[r²SCAN] orthorhombic Mg-Zn-Ga compound Mg6Zn2Ga [Immm, orthorhombic]: electrons per atom (filled shells, Zn 3d) = 10, band centre from the Fermi level (filled shells, Zn 3d) = -7.82 eV, electrons per atom (filled shells, Ga 4s) = 1.7, band centre from the Fermi level (filled shells, Ga 4s) = -6.34 eV, electrons per atom (filled shells, Ga 4p) = 3.7, band centre from the Fermi level (filled shells, Ga 4p) = -2.66 eV
[r²SCAN] RhSi3P3 [P21]: electrons per atom (filled shells, Rh 4d) = 8.3, band centre from the valence band top (filled shells, Rh 4d) = -2.85 eV, electrons per atom (filled shells, Si 3p) = 2.5, electrons per atom (filled shells, P 3p) = 3.6, band centre from the valence band top (filled shells, P 3p) = -3.77 eV